formula	symmetry	functional	volume [Å³ per atom]
monoclinic AlDy2RbO5	P2, no. 3	r²SCAN	15